DFT results

BaLaAgS3 in No. 11 by vdW-DF2 => effective mass of electrons 0.82 m₀
K4SnPbSe2Te2 in No. 6 by DFT (PBEsol) => effective mass of electrons 0.35 m₀
ZrPtSSe3 in No. 6 by MS1 (remark: doubtful) => effective mass of electrons 0.46 m₀
Ca3SeC3 in P-6m2 by HSE06 hybrid DFT => effective mass of electrons 1.06 m₀
TeP2O6ClF in No. 143 by r2SCAN+D3(BJ) => effective mass of electrons 1.18 m₀
Pb6STe2Se3 in No. 12 by DFT (PBEsol) (remark: doubtful) => effective mass of electrons 0.12 m₀
Tl2O2ClBr in No. 25 by PBEsol+D3 => effective mass of electrons 0.23 m₀
CaThI6 in C2/m by r2SCAN+D3(BJ) => effective mass of electrons 1.07 m₀
α-lanthanum disulfide in No. 14 by DFT (PBEsol) => effective mass of electrons 0.40 m₀
CdSbO2Cl in No. 11 by DFT-LDA => effective mass of electrons 0.74 m₀
Ge2SnF8 in C2/m, sheet, 3 layers by rVV10 => effective mass of electrons 0.98 m₀
ZrSSe in No. 31, ultrathin sheet, 1-layer-thick film by DFT-LDA => effective mass of electrons 0.66 m₀
LiNbO3-type ZnGeO3 in R3c by r2SCAN meta-GGA => effective mass of electrons 0.25 m₀
HfTiSnS6 in No. 8, ultrathin sheet, 3 monolayers by TASK => effective mass of electrons 0.59 m₀
KTlCl2 in No. 160 by mBEEF => effective mass of electrons 1.39 m₀
Cd4HgS4Se in No. 44 by HISS => effective mass of electrons 0.15 m₀
AlGa3As3Sb in Cm by r2SCAN meta-GGA => effective mass of electrons 0.08 m₀
AlGa3TeSeS2 in Cm by r2SCAN+D3(BJ) => effective mass of electrons 0.38 m₀
Lu2MoWN6 in No. 146 by DFT-LDA => effective mass of electrons 0.57 m₀
HfSnPtS6 in No. 8 by rev-vdW-DF2 (remark: doubtful) => effective mass of electrons 1.20 m₀
Cs2BaZnCdS4 in No. 8 by DFT (PBEsol) => effective mass of electrons 0.29 m₀
BaSrCaPbSe4 in No. 10 by HSE06 hybrid DFT (remark: doubtful) => effective mass of electrons 0.44 m₀
CdGa2GeN4 in No. 121 by BLYP+D3 => effective mass of electrons 0.11 m₀
GaSe2 in P-1 by HISS => effective mass of electrons 0.32 m₀
IrSbTe in No. 198 by MS2 => effective mass of electrons 0.63 m₀
Cs3RbMg4P4 in No. 107 by DFT (PBEsol) => effective mass of electrons 0.41 m₀
MgCd3SeTe3 in P3m1 by r2SCAN-L => effective mass of electrons 0.13 m₀
Li2H6SO3 in No. 38 by r2SCAN+D3(BJ) => effective mass of electrons 0.45 m₀
WMoSSe3 in No. 10, ultrathin sheet, 1-layer-thick film by r2SCAN+D3(BJ) => effective mass of electrons 0.43 m₀
LiFeSn2O6 in No. 15 by LDA+U (remark: not the ground state) => effective mass of electrons 0.44 m₀
Na3BaCa2Sb2Bi in No. 38 by TASK (remark: doubtful) => effective mass of electrons 0.38 m₀
MgZnSi2Sb2As2 in No. 5 by DFT-LDA => effective mass of electrons 0.07 m₀